Within optB86b-vdW on r²SCAN geometries, dissolved Be in niobium disilicide (P6_222, no. 180) (rich limits set by the pure elements or spontaneous vacancies, ignoring other compounds) (remark: the same calculation in r2SCAN missed its lab check) is found to have an equilibrium activation energy of diffusion by Si vacancies, from its most stable site (Nb-rich) of 2.52 eV and an equilibrium activation energy of diffusion by Si vacancies, from its most stable site (Si-rich) of 3.32 eV.
Within DFT-r2SCAN, dissolved Ga in RhSi (Pnma) (rich limits set by the pure elements or spontaneous vacancies, ignoring other compounds) (remark: this method missed its lab check) is found to have an equilibrium activation energy of diffusion by Si vacancies, from its most stable site (Rh-rich) of 2.18 eV and an equilibrium activation energy of diffusion by Si vacancies, from its most stable site (Si-rich) of 3.87 eV.